Calculations on W2RhC (P6_3/mmc) with MACE-MPA-0 (machine-learned potential) yield a frequency of the lowest Γ-point optical mode (negative values denote imaginary frequencies) of 56.11 1/cm. With MACE-MPA-0 (machine-learned potential), we obtain for BaPdGe3 (I4mm) (at 2 GPa) a cell volume per atom of 22 Å3/atom. With r2SCAN+D3(BJ), we obtain for LiYOSe (R3m) a frequency of the lowest Γ-point optical mode (negative values denote imaginary frequencies) of 125.2 1/cm, a mean high-frequency relative permittivity of 5.011, a static refractive index n(0) averaged over directions of 2.239 and a birefringence (ne − no) of -0.137. Calculations on ordered Mg0.5Hg0.25Zn0.25Te (Pmm2) (+0.8% biaxial strain in the (100) plane) with DFT (PBEsol) yield a cell volume per atom of 32 Å3/atom. With DFT (PBEsol), we obtain for LiZn2InO4 (I-42m) an electron effective mass of 0.21 m_0. With DFT (PBEsol), we obtain for MgAgCl3 (P-31m) (+2.4% biaxial strain in the (11-20) plane) a cell volume per atom of 23 Å3/atom. Calculations on Hg3Zn2Te5 (I-4m2) (+2.4% uniaxial strain along [001], other dimensions held) with DFT (r2SCAN) yield a frequency of the lowest Γ-point optical mode (negative values denote imaginary frequencies) of 17.64 1/cm. Calculations on HfZrTiS6 (Cm) (-2.4% uniaxial strain along [010]) with HSE06+D3(BJ) yield a theoretical bandgap energy of 1.1 eV. Calculations on CsKAuP (Ama2) with BEEF-vdW yield a cell volume per atom of 34 Å3/atom. Calculations on ZrCu3S4 (I-42m) with optB88-vdW yield an electronic density of states near the Fermi level (within about 0.2 eV) of 1.091 states/eV per atom. Calculations on L12 TiIr3 (Pm-3m) (+2% biaxial strain in the (001) plane) with OFR2 yield an electronic density of states near the Fermi level (within about 0.2 eV) of 0.691 states/eV per atom, a ⟨vF⟩ of 4.774 10⁵ m/s, a total energy per atom referenced to zero strain of 15.71 meV per atom and an avg. in-plane stress (+ = tension) of 8.918 GPa. With PET-OMAD-S (machine-learned potential), we obtain for Ca2MgBiAs (Cmc21) a bulk elastic modulus of 39 GPa. Calculations on CsInBr3 (Fm-3m) (on the lattice of CsInCl3) with hybrid DFT (HSE06) (remark: doubtful: the result may owe much to the strain of another method's geometry) yield a theoretical bandgap energy of 0.0 eV. With hybrid DFT (HSE06), we obtain for HfPtGa (P6_3/mmc) (remark: without LO-TO splitting) a highest phonon wavenumber at q = 0 (without LO–TO splitting) of 229 1/cm. With hybrid DFT (HSE06), we obtain for CoZn5 (R32) a ΔEf of 0.1 eV atom⁻¹. With GFN1-xTB (tight binding), we obtain for zinc blende boron phosphide (-1% uniaxial strain along [110]) a total energy per atom referenced to zero strain of 1.240 meV per atom and an applied uniaxial stress (σ > 0 for tension) of -3.369 GPa.